Task: estimate the r2SCAN+rVV10 result for La,Si-codoped polar orthorhombic (Pca2_1) Hf₀.₅Zr₀.₅O₂ with La on 6.25% and Si on 3.12% of the cation sites and compensating vacancies on 1.56% of the O sites (zero external stress, one special quasi-random Zr₁₅Hf₁₄La₂SiO₆₃ cell, domain-wall-free switching with interchange of the spacer and polar layers) (remark: includes an atom's hop to another site).
Answer: transition-state cell volume normalised by the number of cation sites 34.15 Å³ and calculated energy band gap (at the transition state) 4.30 eV

Q: What does r2SCAN+rVV10 give for polar orthorhombic (Pca21) ZrO₂ with Gd on 6.25% of the cation sites and compensating vacancies on 1.56% of the O sites ((111)-oriented film at -1% biaxial strain, single Zr₃₀Gd₂O₆₃ special quasirandom structure)?
A: The average volume per cation is 34.08 Å³, the mean polar displacement of the anions from their fluorite sites is 0.262 Å and the σ_in-plane, mean (+ tensile, − compressive) is -3.1 GPa.

Task: estimate the r2SCAN+rVV10 result for Hf₀.₅Zr₀.₅O₂:(Ta,N) in the polar Pca2₁ phase, 6.25% cation-site Ta and 3.12% anion-site N (zero stress, one Hf₁₅Zr₁₅Ta₂O₆₂N₂ SQS supercell, coherent switching, oxygen moving across the cation planes, Pbcm pathway).
Answer: transition-state cell volume normalised by the number of cation sites 32.68 Å³ and calculated energy band gap (at the transition state) 3.91 eV

Task: estimate the r2SCAN+rVV10 result for polar orthorhombic (Pca21) HfO2 with V on 3.12% of the cation sites and N on 1.56% of the anion sites (stress-free, one quasi-random Hf31VO63N cell, lowest unconstrained path found for polarization reversal in 32 formula units).
Answer: transition-state cell volume normalised by the number of cation sites 32.70 Å³ and calculated energy band gap (at the transition state) 2.52 eV

Task: estimate the r2SCAN+rVV10 result for polar orthorhombic (Pca21) Hf₀.₅Zr₀.₅O₂ with Mg on 3.12% of the cation sites and compensating vacancies on 1.56% of the O sites (no applied stress, one SQS realization with cell contents Zr₁₆Hf₁₅MgO₆₃).
Answer: average volume per cation 33.50 Å³ and mean polar displacement of the anions from their fluorite sites 0.273 Å

Task: estimate the r2SCAN+rVV10 result for wurtzite AlN with Y on 16.7% of the cation sites ((0001) film at 0% biaxial strain, one quasi-random Al40Y8N48 cell, lowest unconstrained path found for polarization reversal in 48 formula units).
Answer: transition-state cell volume normalised by the number of cation sites 23.27 Å³, transition-state c/a ratio 1.604 and calculated energy band gap (at the transition state) 3.42 eV

Q: What does r2SCAN+rVV10 give for wurtzite GaN with Mg on 6.25% of the cation sites and Mo on 2.08% of the cation sites (stress-free, one quasi-random Ga44Mg3MoN48 cell)?
A: The average volume per cation is 22.91 Å³, the c/a ratio is 1.623 and the average internal cell parameter u, in units of c is 0.3778.

Task: estimate the r2SCAN+rVV10 result for polar orthorhombic (Pca21) HfO2 with Al on 6.25% of the cation sites and F on 3.12% of the anion sites (stress-free, one quasi-random Hf30Al2O62F2 cell).
Answer: average volume per cation 32.96 Å³ and mean polar displacement of the anions from their fluorite sites 0.256 Å

Task: estimate the r2SCAN+rVV10 result for Cd-substituted wurtzite ZnO (16.7% cation-site substitution) (zero stress, one Zn₄₀Cd₈O₄₈ SQS supercell, coherent switching path through the planar layered-hexagonal structure).
Answer: transition-state cell volume normalised by the number of cation sites 23.67 Å³, transition-state c/a ratio 1.301 and calculated energy band gap (at the transition state) 1.07 eV

Task: estimate the r2SCAN+rVV10 result for polar orthorhombic (Pca21) HfO2 with Y on 6.25% of the cation sites, compensating vacancies on 1.56% of the O sites and uncompensated vacancies on 1.56% of the O sites (stress-free, one quasi-random Hf30Y2O62 cell, uniform polarization reversal with oxygen crossing the cation planes, through Pbcm).
Answer: transition-state cell volume normalised by the number of cation sites 32.54 Å³ and calculated energy band gap (at the transition state) 1.27 eV

Task: estimate the r2SCAN+rVV10 result for cation-codoped polar orthorhombic Hf₀.₅Zr₀.₅O₂ containing Lu (12.5% of cation sites) and Nb (12.5% of cation sites) (no applied stress, one SQS realization with cell contents Hf₁₂Zr₁₂Lu₄Nb₄O₆₄).
Answer: average volume per cation 33.58 Å³ and mean polar displacement of the anions from their fluorite sites 0.288 Å

Q: What does r2SCAN+rVV10 give for La-substituted wurtzite GaN (33.3% cation-site substitution) ((0001)-oriented film at -3% biaxial strain, single Ga₃₂La₁₆N₄₈ special quasirandom structure)?
A: The average volume per cation is 27.52 Å³, the c/a ratio is 1.724, the average internal cell parameter u, in units of c is 0.3706 and the σ_in-plane, mean (+ tensile, − compressive) is -5.0 GPa.

Q: What does r2SCAN+rVV10 give for antipolar orthorhombic (Pbca) HfO2 with Sr on 3.12% of the cation sites and compensating vacancies on 1.56% of the O sites (clamped to the polar phase's (001) plane at -2% biaxial strain, in its own lowest orientation, one quasi-random Hf31SrO63 cell)?
A: The average volume per cation is 33.18 Å³ and the σ_in-plane, mean (+ tensile, − compressive) is -0.2 GPa.

Q: What does r2SCAN+rVV10 give for La,Ga-codoped polar orthorhombic (Pca2_1) Hf₀.₅Zr₀.₅O₂ with La on 3.12% and Ga on 3.12% of the cation sites and compensating vacancies on 1.56% of the O sites (unstressed, one Hf₁₅Zr₁₅LaGaO₆₃ SQS, uniform polarization inversion, polar → tetragonal → reversed polar) (remark: the tetragonal structure is distorted)?
A: The transition-state cell volume normalised by the number of cation sites is 33.91 Å³ and the calculated energy band gap (at the transition state) is 4.26 eV.

Q: What does r2SCAN+rVV10 give for monoclinic (P21/c) Hf0.5Zr0.5O2 with Gd on 6.25% of the cation sites and compensating vacancies on 1.56% of the O sites (clamped to the polar phase's (001) plane at -3% biaxial strain, in its own lowest orientation, one quasi-random Hf15Zr15Gd2O63 cell)?
A: The average volume per cation is 33.82 Å³ and the σ_in-plane, mean (+ tensile, − compressive) is -14.4 GPa.

Task: estimate the r2SCAN+rVV10 result for hafnium- and carbon-doped cubic rocksalt Al₀.₇₅Sc₀.₂₅N (8.33% of cation sites and 8.33% of anion sites, respectively) (no applied stress, one SQS realization with cell contents Al₃₂Sc₁₂Hf₄C₄N₄₄).
Answer: average volume per cation 19.07 Å³

Task: estimate the r2SCAN+rVV10 result for tetragonal (P42/nmc) HfO2 with Gd on 6.25% of the cation sites, Ce on 3.12% of the cation sites and compensating vacancies on 1.56% of the O sites (stress-free, one quasi-random Hf29Gd2CeO63 cell).
Answer: average volume per cation 33.58 Å³

Q: What does r2SCAN+rVV10 give for cation-codoped polar orthorhombic ZrO₂ containing Y (6.25% of cation sites) and Ta (6.25% of cation sites) (no applied stress, one SQS realization with cell contents Zr₂₈Y₂Ta₂O₆₄)?
A: The average volume per cation is 34.02 Å³ and the mean polar displacement of the anions from their fluorite sites is 0.285 Å.

Task: estimate the r2SCAN+rVV10 result for polar orthorhombic (Pca21) HfO₂ with Ba on 3.12% of the cation sites and compensating vacancies on 1.56% of the O sites (zero external stress, single Hf₃₁BaO₆₃ SQS cell, lowest-lying free (unconstrained) switching path found, 32-f.u. cell).
Answer: transition-state cell volume normalised by the number of cation sites 33.19 Å³ and calculated energy band gap (at the transition state) 4.41 eV

Task: estimate the r2SCAN+rVV10 result for rock salt-type GaN:Ca,Ti (8.33% Ca, 8.33% Ti, relative to all cations) (no applied stress, one SQS realization with cell contents Ga₄₀Ca₄Ti₄N₄₈).
Answer: average volume per cation 19.57 Å³

Task: estimate the r2SCAN+rVV10 result for polar orthorhombic (Pca21) HfO2 with Ca on 3.12% of the cation sites, compensating vacancies on 1.56% of the O sites and uncompensated vacancies on 1.56% of the O sites (stress-free, one quasi-random Hf31CaO62 cell, uniform polarization reversal with oxygen crossing the cation planes, through Pbcm).
Answer: transition-state cell volume normalised by the number of cation sites 32.33 Å³ and calculated energy band gap (at the transition state) 1.55 eV

Q: What does r2SCAN+rVV10 give for tetragonal (P42/nmc) HfO2 with Ti on 6.25% of the cation sites (clamped to the polar phase's (001) plane at -3% biaxial strain, in its own lowest orientation, one quasi-random Hf30Ti2O64 cell) (remark: the tetragonal cell is distorted, and is tetragonal only on average)?
A: The average volume per cation is 32.38 Å³ and the σ_in-plane, mean (+ tensile, − compressive) is -11.1 GPa.

Q: What does r2SCAN+rVV10 give for polar orthorhombic (Pca21) Hf₀.₅Zr₀.₅O₂ with Ca on 9.38% of the cation sites and compensating vacancies on 4.69% of the O sites (zero external stress, one special quasi-random Zr₁₅Hf₁₄Ca₃O₆₁ cell, domain-wall-free switching with interchange of the spacer and polar layers) (remark: a more distorted form of the stress-free polar phase is lower; includes an atom's hop to another site)?
A: The transition-state cell volume normalised by the number of cation sites is 33.84 Å³ and the calculated energy band gap (at the transition state) is 4.34 eV.

Task: estimate the r2SCAN+rVV10 result for zinc blende Al0.67Sc0.33N with Be on 18.8% of the cation sites and compensating vacancies on 6.25% of the N sites (stress-free, one quasi-random Al23Sc16Be9N45 cell).
Answer: average volume per cation 22.55 Å³